DFT results

1. amorphous Al2O3 with 7.2 OH per nm², carrying the product of O-H* + RuO4 → O-RuO3(OH)*, H2 adsorbed, 1.11 nm² cell: rev-vdW-DF2//r²SCAN+rVV10 (remark: not checked against measurements; one patch of a glass that a learned potential made; the slab has a lower form) molecular adsorption energy (negative if bound) -0.11 eV